Computed values

MoReSe₂S₂, 2D sheet by GGA-PBE -> formation energy from the elements -0.50 eV/atom
monoclinic FeCoP₂S₆ (space group C2), 2D sheet, 1-layer-thick film by rev-vdW-DF2 -> formation energy from the elements -0.27 eV/atom
monoclinic ZrSnSe₄ (space group P2/m) by PBE+D3(BJ) -> formation energy from the elements -0.80 eV/atom
triclinic Te₇Se₅ (space group P1) by PET-OMat-S+D3(BJ) (machine-learned potential) -> formation energy from the elements 0.00 eV/atom
orthorhombic ordered W₀.₅Mo₀.₅O₃ (space group Pmn2₁) by vdW-DF2 -> formation energy from the elements -2.28 eV/atom
trigonal SnGe₂ (space group P-3m1) by DFT-LDA (remark: doubtful: it includes the strain energy of another functional's geometry) -> formation energy from the elements 0.09 eV/atom
Cs2Au2I5Br (space group Fmm2) by PBE+D3(BJ) (remark: doubtful: it includes the strain energy of another functional's geometry) -> formation energy from the elements -0.97 eV/atom
tetragonal VZr₂NbO₈ (space group I-4) by AM05 (remark: doubtful: it includes the strain energy of another functional's geometry) -> formation energy from the elements -3.06 eV/atom
MgCoF4 (space group Cmmm) by GGA-PBEsol -> formation energy from the elements -2.55 eV/atom
monoclinic NaMg₄LaBi₄ (space group P2/m) by PET-MAD-S 1.6 (machine-learned potential) -> formation energy from the elements -0.63 eV/atom
NbSiC2 (space group R3m) by r2SCAN meta-GGA -> formation energy from the elements 0.02 eV/atom
GaYO3 (space group R-3c) by r2SCAN meta-GGA -> formation energy from the elements -2.95 eV/atom
orthorhombic ordered W₀.₃₇₅Mo₀.₆₂₅ (space group Pmmm) by PET-OMAD-S (machine-learned potential) -> formation energy from the elements 0.00 eV/atom
trigonal Al₈Te₂Se₃S₃ (space group P3m1) by DFT-LDA -> formation energy from the elements -0.68 eV/atom
trigonal SrMgCuSb₂ (space group P3m1) by GGA-PBEsol -> formation energy from the elements -0.45 eV/atom
NbWS2Se2 (space group Cm), sheet, 1 layer by DFT-LDA (remark: doubtful: it includes the strain energy of another functional's geometry) -> formation energy from the elements -0.88 eV/atom